{"formula": "Au at the Σ5 (210)[001] symmetric tilt grain boundary in bcc Mo", "case": "one solute atom per 0.89 nm²", "xc": "r²SCAN", "remark": "not checked against measurements", "FS segregation energy with the solute staying at the site exposed by cleavage, substitutional site in bulk Mo as zero (negative = bound) [eV]": -1.65}